First-principles data

[GGA-PBE] tetragonal NiCo₃Fe₄ in P4/mmm, P4/mmm-ordered, unlike-pair fraction 33%: D_calc = 8.284 g/cm^3, average nearest-neighbor distance ⟨dNN⟩ = 2.458 Å